m-HfO2, Al-Nb pair (Al_Hf–Nb_Hf), charge -1, spin 1/2, about C1 symmetry, nucleus: Al with 6 O at 1.85 to 2.11 Å, part of the defect, 3.77 Å from the atom with the most spin
functional: PBEsol on HSE06 geometries
quadrupole coupling constant CQ(²⁷Al): -3.01 MHz
integrated spin magnetization in the atom's Voronoi volume: 0.001 electrons

a Si vacancy with added H near the interface of Si2N2O on Si(001), 3.5 Å into the Si from interface 1
functional: HISS
remark: one site in one model; shallow levels aren't counted; a broken-symmetry spin state
energetically favored charge state with EF at the VBM of silicon: 1 e
stable charge q with the Fermi energy at the bottom of the Si conduction band: -1 e

diamond cubic Si [Fd-3m], Pt on Si's site next to Sn on Si's site, charge -1, spin 1/2, about C1 symmetry, nucleus: Pt with 3 Si at 2.31 Å and 1 Sn at 2.56 Å, part of the defect and with the most spin
functional: DD-PBE0 on HSE06 geometries
remark: transition-metal guests' couplings missed their lab check; sensitive to the k-mesh; rough, as it's sensitive to the k-mesh; the orbital term is left out, and may be large
axial hyperfine parameter b for platinum-195 (defined by A∥ = a + 2b): 247 MHz

OH-terminated amorphous SiO2 (4.1 OH nm⁻²), band of the O-H stretch of hydrogen-bonded OH bonded to Si (one mode per cell) at the reacting site after the step O-H* + (O)2MoCl3* → (O)3MoCl2* + HCl (earlier: MoCl5 binds at O-H and loses Cl as HCl, then the grafted group loses Cl as HCl to another O-H), A_cell = 1.5 nm²
functional: rev-vdW-DF2
remark: one small patch, and a learned potential made the glass; the product may have lower forms
average length of the stretching bonds: 0.984 angstrom

an extra Co atom in amorphous Hf2Si2O5N2, charge +3, Fermi level at mid-gap, mean over cells' lowest sites
functional: HSE06 on r²SCAN geometries
remark: not checked against measurements; a learned potential made the glass; charge or spin leaves the guest in some cells
insertion energy relative to an isolated Co atom: -1.16 eV

one H2 molecule on free-standing monolayer h-BN with a triangular 16-atom hole (ten B and six N) whose 12 rim atoms are replaced by O, two-sided asymmetry of the relaxed defect, with one side defined as upper
functional: HSE06-D3(BJ) on r²SCAN+rVV10 geometries
remark: r2SCAN+rVV10 missed its lab check on the few such cases measured
physisorption energy on the upper side, negative if bound: -0.043 eV

substitutional Nb on the Te site in freestanding 2H-MoTe2 monolayer
functional: r²SCAN+rVV10
remark: such values missed their lab check
ε(+1/0) − Ev: 0.49 eV
Ec − ε(+1/0): 0.68 eV
ε(+1/0) − E_vac: -4.59 eV
ε(0/-1) − Ev: 0.94 eV
Ec − ε(0/-1): 0.23 eV
ε(0/-1) − E_vac: -4.13 eV

adsorbed SiH4 reacting with adsorbed F to give adsorbed SiH3 plus adsorbed HF on the Si-terminated (10-12) surface of NbSi2 precovered with 16.3 F per nm², lateral cell area: 1.53 nm²
functional: harmonic transition-state theory on optB88-vdW//rev-vdW-DF2
remark: the same calculation in rev-vdW-DF2 missed its lab check on clean surfaces' barriers; the surface itself rearranges; the layer rearranges into a higher form than its reference, and a lower one may exist; the layer has a lower arrangement that the search missed; may include a further rebuilding of the surface; only an estimate, as no saddle converged
common logarithm of the rate constant of the back reaction in s⁻¹ per site, at 300 °C and unit coverages: 0.9

surface step Ru(acac)2(CO)2* → Ru(acac)2(CO)* + CO* on a slab of Ru(0001) carrying 13.2 preadsorbed Al atoms per nm², 1.59 nm² cell, acac: acetylacetonate
functional: r²SCAN+rVV10//rev-vdW-DF2
remark: the same calculation in rev-vdW-DF2 missed its lab check on clean surfaces' barriers; the surface itself rearranges; the barrier may be far too high, as the path may not begin at the reactant's lowest pose; the search may have missed a lower arrangement of the layer
Ea from the adsorbed reactant: 1.82 eV

amorphous indium gallium zinc oxide with an atomic ratio of In:Ga:Zn = 5:1:3, In atom (bonded to 6 O; 3.36 Å from the defect) at an O vacancy (charge +2; the missing O was bonded to 1 In, 1 Ga and 1 Zn; nearest metals Ga at 1.8 Å, Zn at 2.1 Å, In at 2.4 Å, Zn at 3.3 Å and In at 3.4 Å)
functional: HSE06 on r²SCAN geometries
remark: such values missed their lab check, which had only other elements; a learned potential made the glass
¹¹⁵In NMR quadrupolar coupling parameter C_Q: 218 MHz

an extra H atom in amorphous TaC, in one cell, at the highest saddle of the easiest endless path, with nearby atoms C 1.41, Ta 1.94, Ta 1.95, Ta 2.36 Å away, without zero-point energy
functional: r²SCAN
remark: not checked against measurements; for H in metallic glasses such barriers are mostly above the measured ones; a learned potential made the glass
permeation activation energy EP per atom with respect to H2 gas: 1.10 eV
diffusion energy barrier: 1.47 eV

NaCl-type MgO supercell (16 f.u.) with 1 Al and 1 Li substituting for Mg, lowest-energy configuration found, relaxed to zero stress, space group I4/mmm
functional: HSE06 on r²SCAN+rVV10 geometries
remark: not checked against measurements
computed E_gap: 6.82 eV